Computed values

GaPtZrLi (F-43m), +1.5% biaxial strain in the (001) plane
functional: r2SCAN
ΔE vs. the undeformed cell: 3.650 meV per atom
mean in-plane normal stress in the tension-positive convention: 2.594 GPa

strontium hafnate (SrHfO3) (Cmcm), +1.5% biaxial strain in the (001) plane
functional: MACE-MPA-0+D3(BJ) (machine-learned potential)
ΔE vs. the undeformed cell: 5.319 meV per atom
mean in-plane normal stress in the tension-positive convention: 4.128 GPa

bismuth sulfide bromide (BiSBr) (P2_1/m), +1.6% biaxial strain in the (100) plane
functional: r2SCAN+D3(BJ)
ΔE vs. the undeformed cell: 1.446 meV per atom
mean in-plane normal stress in the tension-positive convention: 0.471 GPa

delafossite silver aluminum oxide (R-3m), +1% biaxial strain in the (0001) plane, other dimensions held
functional: PET-OMat-S+D3(BJ) (machine-learned potential)
ΔE vs. the undeformed cell: 2.521 meV per atom
mean in-plane normal stress in the tension-positive convention: 3.563 GPa

TiGeO4 (Cmmm), -0.75% uniaxial strain along [001]
functional: PET-MAD-S 1.6 (machine-learned potential)
ΔE vs. the undeformed cell: 0.760 meV per atom
uniaxial stress σ (positive in tension): -3.239 GPa

O1-nickel dioxide, +4.5% shear strain between [11-20] and [0001]
functional: rVV10
remark: doubtful: it relaxed to a cell whose proportions differ from the given one's by over 8%
ΔE vs. the undeformed cell: 0.754 meV per atom
shear stress component: 0.533 GPa

Ca4Si2Se7S (Pm), +1.6% biaxial strain in the (100) plane
functional: r2SCAN
ΔE vs. the undeformed cell: 2.477 meV per atom
mean in-plane normal stress in the tension-positive convention: 0.944 GPa

Cd3Mg3Se2Te4 (P3m1), +0.5% biaxial strain in the (0001) plane
functional: PBEsol
ΔE vs. the undeformed cell: 0.335 meV per atom
mean in-plane normal stress in the tension-positive convention: 0.342 GPa

SrCaY2Au4Zn4 (C2/m), -2.4% biaxial strain in the (001) plane
functional: MACE-MPA-0 (machine-learned potential)
ΔE vs. the undeformed cell: 6.553 meV per atom
mean in-plane normal stress in the tension-positive convention: -1.903 GPa

FeInB2O6 (R-3), +1% uniaxial strain along [11-20]
functional: MACE-MPA-0 (machine-learned potential)
remark: not the ground state
ΔE vs. the undeformed cell: 0.757 meV per atom
uniaxial stress σ (positive in tension): 2.420 GPa

PbLi2GeS3Se (Cm), +2% biaxial strain in the (010) plane, other dimensions held
functional: PBEsol
ΔE vs. the undeformed cell: 4.775 meV per atom
mean in-plane normal stress in the tension-positive convention: 1.691 GPa

K2NiF4-type Ca2SiO4 (I4/mmm), +2% biaxial strain in the (100) plane
functional: PBEsol
ΔE vs. the undeformed cell: 8.209 meV per atom
mean in-plane normal stress in the tension-positive convention: 6.109 GPa